formula & space group & functional & remark & bulk over shear modulus & longitudinal sound speed [km/s] & transverse sound speed [km/s] & mean sound speed [km/s] & Debye temperature [K] & minimum lattice thermal conductivity [W/(m K)] & measured \\
\hline
La$_{4}$SnSbO & #63 & r²SCAN+rVV10 & metallic, and in good metals electrons carry most of the heat & 1.90 & 3.98 & 2.21 & 2.46 & 238 & 0.49 & - \\
CaFeO$_{2}$ & #113 & r²SCAN+U & - & 2.36 & 6.54 & 3.40 & 3.81 & 484 & 1.4 & - \\
Ba$_{3}$TaN$_{3}$Cl$_{2}$ & #185 & r²SCAN & - & 1.96 & 4.19 & 2.31 & 2.57 & 268 & 0.60 & - \\
ScNi$_{2}$Al$_{3}$ & #191 & r²SCAN & metallic, and in good metals electrons carry most of the heat & 1.57 & 7.26 & 4.26 & 4.72 & 573 & 1.5 & - \\
MgMnP & #129 & r²SCAN & metallic, and in good metals electrons carry most of the heat & 1.25 & 6.01 & 3.74 & 4.12 & 493 & 1.2 & - \\
Y$_{6}$SiTe$_{3}$S$_{2}$ & #12 & r²SCAN+rVV10 & metallic, and in good metals electrons carry most of the heat & 1.60 & 5.05 & 2.95 & 3.27 & 331 & 0.70 & - \\
Li5TaO5 & C2/m & r²SCAN & - & 1.47 & 6.76 & 4.04 & 4.47 & 624 & 1.8 & - \\
Mg$_{3}$WO$_{6}$ & #148 & r²SCAN & - & 2.00 & 6.73 & 3.68 & 4.11 & 552 & 1.6 & - \\
Y$_{2}$NiSi$_{3}$ & #69 & r²SCAN & metallic, and in good metals electrons carry most of the heat & 1.39 & 6.74 & 4.09 & 4.52 & 509 & 1.2 & - \\
PrVO$_{4}$ & #14 & r²SCAN & - & 2.41 & 5.75 & 2.97 & 3.33 & 415 & 1.1 & - \\
Ca$_{3}$Pt$_{7}$Si$_{4}$ & #12 & r²SCAN & metallic, and in good metals electrons carry most of the heat & 2.27 & 4.42 & 2.33 & 2.60 & 302 & 0.76 & - \\
monoclinic CsSnCl3 & P21/c & r²SCAN+rVV10 & - & 2.31 & 2.34 & 1.23 & 1.37 & 127 & 0.26 & - \\
Ca$_{3}$La$_{2}$Ir$_{2}$ & #12 & r²SCAN & metallic, and in good metals electrons carry most of the heat & 1.87 & 3.17 & 1.77 & 1.97 & 189 & 0.39 & - \\
C$_{10}$H$_{20}$O$_{2}$ & #4 & r²SCAN+rVV10 & - & 2.04 & 4.04 & 2.20 & 2.45 & 371 & 1.2 & - \\
Sc$_{2}$Os$_{5}$B$_{4}$ & #55 & r²SCAN & metallic, and in good metals electrons carry most of the heat & 1.83 & 6.05 & 3.40 & 3.79 & 495 & 1.4 & - \\
Zr$_{4}$CoPt & #97 & r²SCAN & metallic, and in good metals electrons carry most of the heat & 5.41 & 4.19 & 1.61 & 1.83 & 203 & 0.57 & - \\
La$_{2}$MgCu$_{4}$Si$_{3}$ & #115 & r²SCAN & metallic, and in good metals electrons carry most of the heat & 1.73 & 5.37 & 3.07 & 3.41 & 389 & 0.94 & - \\
Ba2ScBi2 & Ibam & r²SCAN+rVV10 & metallic, and in good metals electrons carry most of the heat & 2.38 & 2.85 & 1.48 & 1.66 & 144 & 0.28 & - \\
tysonite LaF$_{3}$ & #165 & r²SCAN & - & 2.55 & 5.38 & 2.73 & 3.06 & 381 & 1.1 & Debye temperature = 392 K (hexagonal) \\
CuV$_{6}$O$_{15}$ & #1 & r²SCAN+U & - & 1.99 & 6.22 & 3.41 & 3.80 & 495 & 1.4 & - \\
Bi$_{2}$Te$_{2}$S & #11 & r²SCAN+rVV10 & - & 2.90 & 2.66 & 1.29 & 1.45 & 136 & 0.29 & - \\
TlFe(SO$_{4}$)$_{2}$ & #148 & r²SCAN+U & - & 1.28 & 3.76 & 2.33 & 2.57 & 317 & 0.81 & - \\
Ni3VO4(AsO4) & C2/m & r²SCAN+U & - & 2.00 & 6.87 & 3.76 & 4.19 & 568 & 1.7 & - \\
Cr2P & P-62m & r²SCAN & metallic, and in good metals electrons carry most of the heat & 1.37 & 6.08 & 3.70 & 4.08 & 514 & 1.3 & - \\